Compound, Symmetry, System, Functional, Remark, Substitution energy [eV]
Ni3La2P4, "P-4m2, No. 115", "Mn atom occupying a Ni lattice site (site 3 of 3), 1 in 12", r²SCAN, -, 0.80
ScZrTe, P4/nmm, "W substituting for Sc, 1 in 8", optB88-vdW, doubtful: it includes the strain energy of another functional's geometry, 3.68
Al2Ga2PAs3, "Amm2, No. 38", "Cd atom occupying an Al lattice site (next to 2 As and 2 P), 1 in 8", r²SCAN, -, 1.76
HfLi2Cs2Se4, "C222, No. 21", "Sr atom occupying a Cs lattice site, 1 in 8", HSE, doubtful: it includes the strain energy of another functional's geometry, 1.16
wurtzite ZnSe, P63mc, "B substituting for Zn, 1 in 18", HSE, doubtful: it includes the strain energy of another functional's geometry, 4.28
Ga2NiBa, "Cmcm, No. 63", "Ag atom occupying a Ni lattice site, 1 in 8", PET-OMat-S (machine-learned potential), -, 0.38
GaAl5P3Sb3, Pmm2, "N substituting for P (site 2 of 2), 1 in 6", HSE, -, 0.78
Sc2SbSe, "P-6m2, No. 187", "Bi atom occupying a Sb lattice site, 1 in 12", LDA, doubtful: it includes the strain energy of another functional's geometry, 0.64
RhScSr3O6, "R-3c, No. 167", "Na atom occupying a Sr lattice site, 1 in 12", PET-OMat-S+D3(BJ) (machine-learned potential), -, 2.91
Au6CaGe2, "P4/mmm, No. 123", "Pd atom occupying an Au lattice site (12-fold site), 1 in 24", r²SCAN, doubtful, -0.25
Hf6NO, P-31c, "S substituting for N, 1 in 4", r²SCAN+SOC, doubtful: it includes the strain energy of another functional's geometry, 1.65
AlB2-type YSi2, -, "Bi atom occupying a Si lattice site, 1 in 16", GGA-PBEsol, doubtful, 1.92